Computed values

BEEF-vdW predicts that Zr2PS2 [R-3m] has a calculated energy gap of 0.0 eV. PBEsol predicts that a film with its surfaces parallel to the (100) planes of Y₂Mo₂Ge₂C (film thickness ~9 Å, plane indexed on the ordered lattice, Cr replacing the outermost Mo atoms) has an average nearest-neighbor distance ⟨dNN⟩ of 2.263 Å, a vertical height h between the lowest and highest atoms of 7.874 Å and a substituent–host nearest-neighbor distance in the film of 1.837 Å.